Calculated properties

CsNa2NpO5 (Immm) | DFT (r2SCAN) | mean Bader basin volume (Cs): 33.1 Å³ | mean Bader basin volume (Na): 9.0 Å³ | mean Bader basin volume (Np): 13.1 Å³ | mean Bader basin volume (O): 16.6 Å³